{"formula": "Mn4OsIr2Ga", "sg": "Pmm2", "case": "(010) surface", "xc": "r2SCAN", "surface formation energy [J/m²]": 2.06}